ωB97M-V//PBE0-D3(BJ) predicts that gaseous TeMe (remark: spin-orbit coupling is treated only roughly) has a ground-state spin multiplicity of 2.
ωB97M-V//ωB97X-D3(BJ) predicts that gaseous OsI2 (name: osmium diiodide) has a ground-state spin multiplicity of 5.
ωB97M-V//PBE0-D3(BJ) predicts that gaseous Ge(iPr-amd)2 (iPr-amd: N,N'-diisopropylacetamidinato) has a ground-state spin multiplicity of 1.
ωB97M-V//ωB97X-D3(BJ) predicts that gaseous Mo(MeCp)(CO)2(NO)⁻ (anion of: dicarbonyl(methylcyclopentadienyl)(nitrosyl)molybdenum) has a ground-state spin multiplicity of 2.
ωB97M-V//ωB97X-D3(BJ) gives gaseous RhH (name: rhodium monohydride) a ground-state spin multiplicity of 3.
ωB97M-V//PBE0-D3(BJ) predicts that gaseous ReCp(CO)2(OH2) has a ground-state spin multiplicity of 1.
ωB97M-V//ωB97X-D3(BJ) predicts that gaseous Ru(C4H6) (name: (butadiene)ruthenium) has a ground-state spin multiplicity of 1.
ωB97M-V//ωB97X-D3(BJ) predicts that gaseous MoCl3Br⁺ (cation of: bromotrichloromolybdenum) has a ground-state spin multiplicity of 2.
ωB97M-V//ωB97X-D3(BJ) predicts that gaseous V(NEtMe)3⁺ (rearranged, cation of: tris(ethylmethylamido)vanadium) has a ground-state spin multiplicity of 2.
ωB97M-V//ωB97X-D3(BJ) gives gaseous Si(NH3)⁺ (cation of: amminesilicon) a ground-state spin multiplicity of 2.
ωB97M-V//ωB97X-D3(BJ) predicts that gaseous TiFCl (name: chlorofluorotitanium) has a ground-state spin multiplicity of 3.
ωB97M-V//ωB97X-D3(BJ) predicts that gaseous PbMe⁻ (anion of: methyllead) has a ground-state spin multiplicity of 3.
ωB97M-V//ωB97X-D3(BJ) gives gaseous Sn(SH)⁻ (anion of: (sulfanyl)tin) a ground-state spin multiplicity of 3.
ωB97M-V//ωB97X-D3(BJ) gives gaseous AlHPh⁻ (anion of: hydrido(phenyl)aluminium) a ground-state spin multiplicity of 1.
ωB97M-V//PBE0-D3(BJ) predicts that gaseous PtO has a ground-state spin multiplicity of 3.
ωB97M-V//ωB97X-D3(BJ) gives gaseous TiBr⁺ (cation of: titanium monobromide) a ground-state spin multiplicity of 3.
ωB97M-V//ωB97X-D3(BJ) predicts that gaseous AlH(OH)⁻ (anion of: hydrido(hydroxo)aluminium) has a ground-state spin multiplicity of 1.
ωB97M-V//PBE0-D3(BJ) gives gaseous SnI (remark: spin-orbit coupling is treated only roughly) a ground-state spin multiplicity of 2.
ωB97M-V//ωB97X-D3(BJ) predicts that gaseous WO2Br⁻ (anion of: bromodioxotungsten) has a ground-state spin multiplicity of 1.
ωB97M-V//ωB97X-D3(BJ) gives gaseous Pt(OAc)⁻ (rearranged, anion of: (acetato)platinum) a ground-state spin multiplicity of 1.
ωB97M-V//ωB97X-D3(BJ) gives gaseous ReI⁺ (cation of: rhenium monoiodide) a ground-state spin multiplicity of 6.
ωB97M-V//ωB97X-D3(BJ) gives gaseous MgMe⁻ (anion of: methylmagnesium) a ground-state spin multiplicity of 1.
ωB97M-V//ωB97X-D3(BJ) predicts that gaseous TeO2 (name: tellurium dioxide) has a ground-state spin multiplicity of 1.
ωB97M-V//PBE0-D3(BJ) gives gaseous Sn(MeCp)2 a ground-state spin multiplicity of 1.
ωB97M-V//ωB97X-D3(BJ) predicts that gaseous VMe3 (name: trimethylvanadium) has a ground-state spin multiplicity of 3.
ωB97M-V//ωB97X-D3(BJ) gives gaseous PtF3⁺ (cation of: platinum trifluoride) (remark: a ground state's spin is unsure) a ground-state spin multiplicity of 3.
ωB97M-V//ωB97X-D3(BJ) gives gaseous IrCp(CO)⁻ (anion of: carbonyl(cyclopentadienyl)iridium) a ground-state spin multiplicity of 2.
ωB97M-V//ωB97X-D3(BJ) gives gaseous Al(acac) (name: (acetylacetonato)aluminium) a ground-state spin multiplicity of 1.
ωB97M-V//ωB97X-D3(BJ) predicts that gaseous SiH2(NEt2)⁺ (cation of: (diethylamido)dihydridosilicon) has a ground-state spin multiplicity of 1.
ωB97M-V//ωB97X-D3(BJ) gives gaseous MoF(NH2)⁻ (anion of: amidofluoromolybdenum) (remark: a ground state's spin is unsure) a ground-state spin multiplicity of 4.
ωB97M-V//ωB97X-D3(BJ) gives gaseous PtF6⁺ (cation of: platinum hexafluoride) a ground-state spin multiplicity of 4.
ωB97M-V//PBE0-D3(BJ) predicts that gaseous ScI2 has a ground-state spin multiplicity of 2.